[HSE06 hybrid DFT] tetragonal Nb2RhCo (space group No. 123), neutral Nb-on-Co antisite (Nb_Co), 32-atom cell: density of states within about 0.4 eV of the Fermi level = 0.677 states/eV per atom
[r2SCAN+rVV10] SiP, 2D sheet: electron affinity = 4.52 eV
[DFT (PBEsol)] tetragonal Fe5Pt4 (space group No. 139): lattice constant a = 7.979 Å, lattice constant c = 3.726 Å, density = 14.83 g/cm³, mean distance to the nearest neighbour = 2.577 Å, mean distance from Fe to its 12 nearest neighbours = 2.631 Å
[r2SCAN meta-GGA] hexagonal Mg5Ni (space group No. 189), Ca atom occupying a Mg lattice site (Ca_Mg) (next to 10 Mg and 2 Ni), 1 in 30: lattice constant a = 5.333 Å, lattice constant c = 4.771 Å, mean distance from the doped site to its 12 nearest neighbours = 3.130 Å, change in volume per atom = 2.592 %